Calculated properties

With DFT-r2SCAN, we obtain for Cu₂Al₃ [P3̄m1] a formation energy of -0.19 eV/atom.

With DFT-r2SCAN, we obtain for Nb₃ZnC [Cmcm] a line resistivity at 8 nm linewidth and 300 K (square cross-section, r2SCAN with any spin-orbit coupling correction) of 40.4 uOhm cm, a Drude relaxation time at 300 K (r2SCAN, with any spin-orbit correction) of 6.9 fs, a Ziman resistivity ρ_e-ph at T = 77 K (r²SCAN plus SOC correction, if any) of 9.53 uOhm cm, an unscreened free-carrier plasma energy (r2SCAN meta-GGA, any SOC correction included) of 3.34 eV, a r2SCAN phonon-limited temperature coefficient of resistivity α at 300 K with any correction for spin-orbit coupling of 0.372 % per K and a maximum-to-minimum directional resistivity ratio of 3.40.

With Boltzmann equation in r²SCAN, we obtain for AgMg₂GaS₄ [I4̄2m] a fraction of the phonon thermal conductivity carried by interband tunneling at 300 K (r2SCAN BTE) of 4.66 %, a κ_L,max/κ_L,min at 300 K (r2SCAN, BTE) of 1.20, a lowest directional κ_L at 300 K (r2SCAN, phonon BTE) of 2.99 W/(m·K), a mean phonon Γ/ω at 300 K (r2SCAN BTE) of 2.00 % and a BTE-calculated mean phonon thermal conductivity κ_ph at 300 K using the r²SCAN functional of 3.38 W/(m·K).

Calculations on Cs3Hg6Tl [R-3m] with DFT-r2SCAN yield a calculated E_gap of 0.00 eV.

With DFT-r2SCAN, we obtain for Y₂Co₂In [Cmmm] a formation energy of -0.34 eV/atom.

With DFT-r2SCAN, we obtain for CaMg2Bi2 [P-3m1] a theoretical density of 5.59 g/cc, an E_hull (compound itself excluded from the hull) of -92 meV per atom and an atomization energy per atom of 2.72 eV/atom. When it is measured, the density is 5.8 g/cm³ (Al2CaSi2 type, direct density measurement).

With DFT-r2SCAN, we obtain for Mn5Co6Si [Immm] a shear modulus of elasticity of 129 GPa and a Young's modulus (Y) of 322 GPa.

Calculations on AgHg₂InSe₄ [Cm] with DFT-HSE06 yield a calculated smallest valence-to-conduction band separation at the same k-point of 0.23 eV and a calculated band gap including spin-orbit coupling of 0.20 eV.

Calculations on Cu2TiSe3 [C2/m] with r²SCAN's bands fitted to HSE06's (with spin-orbit coupling) yield an input bandgap (HSE06+SOC) of 0.76 eV.

With DFT-r2SCAN, we obtain for NdAsO4 [I41/a] a theoretical density of 6.16 g/cc and an E_hull (compound itself excluded from the hull) of -187 meV per atom.

Calculations on SrAs₂O₆ [P6₃/mcm] with DFT-HSE06 yield a net magnetic moment μ of 0.00 μ_B/atom.

Calculations on Y₂In [P6₃/mmc] with r²SCAN, from the optical spectrum yield a plasma frequency ω_p of the free electrons of 2.67 eV.